{"compound": "amorphous SiO₂ with a surface OH density of 4.1 nm⁻²", "system": "surface O atom (bonded to Si, and to Nb of the adsorbate; level with the adsorbate-free surface's top heavy atom; one of 2 alike) beside the adsorbed product of the step O-H* + O-NbCl4* → (O)2NbCl3* + HCl (earlier: NbCl5 binds at O-H and loses Cl as HCl), areal coverage of 0.69 per square nanometer", "method": "r2SCAN on r2SCAN+rVV10 geometries", "remark": "one small patch, and a learned potential made the glass; the surface is metastable, as it has a lower form; the product may have lower forms", "ground-state partial charge on O from Bader analysis [e]": -1.33, "O Bader charge (core-hole state, incl. hole charge) [e]": -0.81, "spread of initial-state O 1s binding-energy shifts over like sites (maximum minus minimum) [eV]": 0.30}
{"compound": "zircon-type hafnium orthosilicate", "system": "fluorine–yttrium defect pair (F(O)–Y(Hf)), in the q = 0 charge state", "method": "r2SCAN", "remark": "such values missed their lab check", "O 1s BE(defective) − BE(pristine), initial state only, 2-atom mean for the lower-valued of 2 kinds of site at 3.5 Å from the defect centre [eV]": 0.34, "initial-state chemical shift of the oxygen 1s binding energy, referenced to the perfect lattice, for the atom with the higher value of 2 distinct kinds lying 3.5 Å from the centre of the defect [eV]": 0.44}
{"compound": "ferroelectric orthorhombic hafnia", "system": "carbon–carbon defect pair (C(O)–C(O)), charge -1, spin 1/2, on the O site with 4 Hf at a mean 2.18 Å and the O site with 4 Hf at a mean 2.18 Å, about C1 symmetry, nucleus: O with 4 Hf at 2.12 to 2.22 Å, 2.83 Å from the atom with the most spin", "method": "HSE06", "remark": "the electron may be partly the host's own", "atomic p spin population ρp (PAW sphere) [electrons]": 0.006}
{"compound": "rock-salt magnesia", "system": "scandium on the magnesium site (Sc(Mg)), total spin moment of 0 μB in the +1 charge state and 1 μB in the 0 charge state", "method": "HISS", "remark": "this method missed its lab check", "(+1/0) level relative to the valence band maximum [eV]": 6.81, "(+1/0) level's depth below the conduction band minimum [eV]": 1.00}